crystal; space group; method; result
FeNi₄S₄; I4̄2m; r²SCAN + SOC; "magnetocrystalline anisotropy energy per unit volume -0.31 MJ/m³; magnetocrystalline energy -0.087 meV per magnetic atom"
PtFeNb₁₄; P4/mmm; DFT (r2SCAN); "electric field gradient Vzz at Fe -0.06 ×10²¹ V/m²; electric field gradient Vzz at Pt 1.85 ×10²¹ V/m²; quadrupole asymmetry parameter for platinum 0.00"